At the DFT-PBEsol level, a platinum dopant on a vanadium site (Pt$_{V}$) in scheelite-type scandium orthovanadate in I4$_{1}$/a (site fraction 1/4) shows a total spin moment per cell of 1 μ_B and a maximum site-projected spin moment of 0.311 μ_B.

At the DFT-PBEsol level, a (10$\bar{1}$0)-oriented LiSnS$_{2}$ surface in R$\bar{3}$m (film thickness 4.3 Å) (remark: doubtful: a label or description may not fit the structure that was computed) shows a theoretical direct gap E$_{g}$,dir of 0.823 eV.

According to DFT-r2SCAN, a neutral palladium-site vacancy (V$_{Pd}$) in PdAu$_{2}$In in P4/mmm (vs. pure elements, 32 atoms/cell) has a ΔE$_{f}$ of 0.82 eV.

According to TM, a (100)-oriented CaPt$_{2}$GaSi surface in P4/nmm (film thickness 6.2 Å) has a work function φ of 3.96 eV.

According to vdW-DF, a zinc dopant on a silver site (Zn$_{Ag}$) in Fe$_{2}$AgS$_{3}$ in Cmce (site fraction 1/4) has an electronic density of states near the Fermi level (within about 0.4 eV) of 0.786 states/eV per atom.

According to DFT-r2SCAN, strontium carbonate in Ama2 has a unit-cell parameter a of 8.934 Å, a cell length b of 6.678 Å, a unit cell dimension c of 4.702 Å, a calculated density of 3.496 g cm⁻³, an average nearest-neighbour interatomic distance of 1.529 Å and a minimum distance between any two atoms of 1.284 Å. Measurements on SrCO3 (strontianite, Pnma) find a density of 3.78 g/cm³ (from specific gravity).

At the DFT-HSE06 level, a (10$\bar{1}$0) thin film of Y$_{3}$CuAl$_{5}$ (around 12 Å in thickness, indices relative to the ordered structure's axes, outermost Y exchanged for Lu) shows a work function φ of 3.61 eV.

According to HISS, Hf3TiMn3Ir in Pmmm (remark: doubtful: the cells may be in different spin or electronic states, so their differences needn't come from the stated change) has an electronic density of states near the Fermi level (within about 0.4 eV) of 0.272 states/eV per atom, a degree of spin polarisation around E$_{F}$ of -11.03 % and a maximum site-projected spin moment of 1.246 μ_B.

According to DFT-r2SCAN, Cd2Zn4S5Te in P3 has a formation energy from the elements of -0.84 eV/atom.

According to DFT-PBEsol, PtCo$_{2}$CuRu$_{4}$ in P4mm has a net magnetic moment μ of 0.27 Bohr magnetons per atom.

According to DFT-r2SCAN, a (11$\bar{2}$0)-oriented ZrNb$_{3}$CN$_{3}$ surface in P3m1 (film thickness 7.6 Å) has a surface energy of 2.81 J m⁻².

According to DFT-PBEsol, a neutral Ti-on-Ni antisite in TiNi2Cu in P4/mmm (32-atom cell, from the pure elements) has a ΔE$_{f}$ of 1.38 eV.

At the HSE12 level, a (010)-oriented Cs$_{2}$TlAs surface in Amm2 (film thickness 11.2 Å) shows a VBM depth below vacuum of 2.03 eV.

At the DFT-r2SCAN level, a silver dopant on a copper site (Ag$_{Cu}$) (site 2 of 2) in wurtz-kesterite CZSiS (site fraction 1/8) shows a unit-cell parameter a of 6.155 Å, a cell length b of 6.420 Å, a unit cell dimension c of 9.616 Å, a mean dopant-site bond length (CN = 4) of 2.485 Å and a change in cell volume per atom of 1.908 %.

According to PET-MAD-S 1.6 (machine-learned potential), BaPdP in P$\bar{6}$m2 has a bulk modulus K of 71 GPa.

At the r2SCAN+SOC level, C substituting for N (site 2 of 7) in HfZr4Ti2N7 in R3m (14.3% C) shows an electronic density of states near the Fermi level (within about 0.4 eV) of 0.338 states/eV per atom.

According to vdW-DF, a neutral tantalum antisite on the niobium site (Ta$_{Nb}$) in TaNbO$_{5}$ in C2 (calculated in a cell of 28 atoms) has a theoretical largest energy gap near the Fermi level of 2.827 eV and a theoretical HOMO-LUMO energy gap ΔE$_{HL}$ of 2.827 eV.

At the WC level, a (100) film of HfO2 (about 7 Å thick) shows a VBM depth below vacuum of 5.81 eV.

At the DFT-PBEsol level, Ge substituting for O (site 1 of 2) in orthorhombic LaGaO3 in Pnma (1 in 24) shows a substitution energy of 8.81 eV.

At the DFT (LDA) level, Hf$_{3}$TiMo$_{8}$ in P$\bar{4}$m2 shows an electronic density of states near the Fermi level (within about 0.4 eV) of 0.639 states/eV per atom.

At the BEEF-vdW level, neutral interstitial oxygen (O$_{i}$) in Ti$_{2}$In$_{2}$N in R$\bar{3}$m (calculated in a cell of 35 atoms) shows an electronic density of states near the Fermi level (within about 0.4 eV) of 0.529 states/eV per atom.

At the DFT-HSE06 level, a (010)-oriented CuZn$_{3}$Ga surface in Cmcm (film thickness 5.7 Å) shows a theoretical band-gap energy of 0.00 eV.

According to r2SCAN0, Ca$_{5}$Mg$_{3}$C$_{16}$ in Fmmm (remark: doubtful: it includes the strain energy of another functional's geometry) has a mixing enthalpy with respect to P42/mnm MgC$_{2}$ and P42/mnm CaC$_{2}$ of 17.28 meV/atom.

At the r2SCAN+rVV10 level, a sheet of In2SSe2 in C2/m (1 layer) shows a conduction band minimum below the vacuum level of 4.51 eV.

According to DFT-PBEsol, Y$_{6}$C$_{2}$N in C2/m has a formation energy from the elements of -0.63 eV/atom.

According to DFT (LDA), a (100)-oriented BaCu$_{8}$P$_{4}$ surface in P$\bar{1}$ (film thickness 10.1 Å) has a work function φ of 4.89 eV.

According to DFT-r2SCAN, the (10-10) surface of Ba2Ag6In in P-3m1 (10.9 Å film) has an average nearest-neighbour interatomic distance of 2.927 Å, a geometric slab thickness excluding atomic radii of 9.555 Å and a minimum distance between any two atoms of 2.731 Å.

At the DFT-r2SCAN level, Cs$_{3}$Rb$_{2}$CuSb$_{2}$ in R$\bar{3}$m shows a unit-cell parameter a of 6.353 Å and a unit cell dimension c of 29.02 Å.

According to DFT-r2SCAN, the (10-10) surface of Cu3Al in P63/mmc (8.9 Å film) has a surface energy of 1.49 J m⁻².

At the DFT-HSE06 level, a neutral phosphorus antisite on the sulfur site (P$_{S}$) (next to 2 Cu and 2 Pt) in PtCuPS$_{2}$ in Cmc2$_{1}$ (vs. pure elements, 30 atoms/cell) (remark: doubtful: it includes the strain energy of another functional's geometry) shows a ΔE$_{f}$ of 1.21 eV.

According to DFT-PBEsol, ZrTaNi$_{4}$ in F$\bar{4}$3m has a theoretical band-gap energy of 0.00 eV.

According to DFT-r2SCAN, the (10-10) surface of HfIrIn in P-62m (15.5 Å film) has an electronic density of states near the Fermi level (within about 0.2 eV) of 0.436 states/eV per atom.